| Crystal | Space group | System | Method | Distance from the Au atom to its nearest neighbour, Se (charge +1) [Å] | Distance from the Au atom to its nearest neighbour, Se (charge 0) [Å] | Distance from the Au atom to its nearest neighbour, Se (charge -1) [Å] |
|---|---|---|---|---|---|---|
| 2H-tungsten diselenide | P63/mmc | interstitial Au atom | DD-RSH-CAM | 2.33 | 2.64 | 2.64 |